Calculated properties

Within r2SCAN+rVV10, an inhibitor layer of butanethiol (bound by BuSH + OH* → C4H9S* + H2O) on GaN(0001) fully covered by OH and H₂O in a 3:1 ratio, one per top Ga site (lateral cell area 1.05 nm², 1.0 molecules per square nanometre) (remark: the slab has a lower form; this layer may not form) is found to have a mean d_S-Ga at the adsorbate-surface interface of 2.28 angstrom, a mean Bader charge of the largest adsorbed fragment of a molecule of -0.46 e and a shift in the slab cell's dipole moment on inhibitor coverage, relative to the uninhibited surface (positive end towards vacuum counted as positive) of 0.10 e Å.